Calculated properties

Si(100)-(2×1), with one H on each dimer atom, etch step (*Si)2(*SiH)SnF + HF(g) → (*Si)(*SiH)SnF2 + *SiH (HF breaking the Sn-Si back bond; Sn in place of the reacting Si atom), 1.18 nm² cell | r²SCAN+rVV10 (remark: not checked against measurements) | E_ads of the reactant (negative if bound): -0.64 eV | ΔE (separated reactants → product): -0.11 eV
4H-SiC(0001), with one H on each top Si atom, reaction Si-H* + HfCl4 → Si-HfCl3* + HCl (ligand exchange on a hydrogen-ended surface), 0.98 nm² slab cell | ωB97M-V//r²SCAN+rVV10 (remark: not checked against measurements; on the hexagonally stacked one of this polytype's two terraces) | reactant adsorption energy (negative if bound): -0.40 eV | energy of reaction between isolated reactants and isolated products: 2.09 eV | reaction energy ΔE, separated reactants → adsorbed products (before desorption): 1.88 eV | desorption energy of the gas-phase product: 0.21 eV